Compound	Symmetry	Method	Result
Ta4CrMn	P4/mmm	r²SCAN	elastic constant (C11) 391 GPa; elastic constant (C12) 128 GPa; elastic constant (C13) 152 GPa; elastic constant (C33) 350 GPa; elastic constant (C44) 65.2 GPa; elastic constant (C66) 66.4 GPa
MgHfCu2	Fm-3m	r²SCAN	elastic constant (C11) 167 GPa; elastic constant (C12) 90.9 GPa; elastic constant (C44) 78.9 GPa
C14H10O4N2	P-1	r2SCAN+rVV10	elastic constant (C24) 32.2 GPa; elastic constant (C25) 16.4 GPa; elastic constant (C26) 13.1 GPa; elastic constant (C34) 70.2 GPa; elastic constant (C35) 35.9 GPa; elastic constant (C36) 29.8 GPa
SrPt2Al5	Immm	r²SCAN	elastic constant (C44) 46.6 GPa; elastic constant (C55) 52.9 GPa; elastic constant (C66) 68.3 GPa
Ti4V2O9	Cc	r2SCAN+U	elastic constant (C11) 305 GPa; elastic constant (C12) 144 GPa; elastic constant (C13) 150 GPa; elastic constant (C22) 309 GPa; elastic constant (C23) 150 GPa; elastic constant (C33) 278 GPa
FeGa2Se3S	P1	r²SCAN	elastic constant (C44) 35.6 GPa; elastic constant (C55) 35.0 GPa; elastic constant (C66) 34.6 GPa; elastic constant (C14) 0.8 GPa; elastic constant (C15) 3.1 GPa; elastic constant (C16) -2.0 GPa
Fe3GaAl2	Pmmm	r²SCAN	elastic constant (C44) 83.9 GPa; elastic constant (C55) 88.7 GPa; elastic constant (C66) 86.5 GPa
barium nickel pyrophosphate (BaNiP2O7)	P-1	r2SCAN+U	elastic constant (C44) 33.4 GPa; elastic constant (C55) 32.2 GPa; elastic constant (C66) 30.3 GPa; elastic constant (C14) -2.5 GPa; elastic constant (C15) 1.8 GPa; elastic constant (C16) 6.4 GPa